Computed values

PET-MAD-S 1.6+D3(BJ) (machine-learned potential) run on strontium ruthenium oxide (SrRu2O6) [P-31m], biaxial ε∥ = -3%, (0001) plane finished: lowest optical phonon frequency at Γ (imaginary shown as negative) = 104.3 cm-1
PET-OMat-S (machine-learned potential) run on rubidium cadmium thorium selenide (Rb2CdThSe4) [P2/m] finished: lowest optical phonon frequency at Γ (imaginary shown as negative) = 28.83 cm-1
DFT (PBEsol) run on Cl4K2Se [I4/mmm] finished: lowest optical phonon frequency at Γ (imaginary shown as negative) = 50.27 cm-1, mean electronic dielectric constant ε∞ = 3.107, long-wavelength index of refraction (isotropic average) = 1.763, Δn (ne − no) = -0.330
DFT (PBEsol) run on MgNSY [P4/mmm] finished: lowest optical phonon frequency at Γ (imaginary shown as negative) = -236.2 cm-1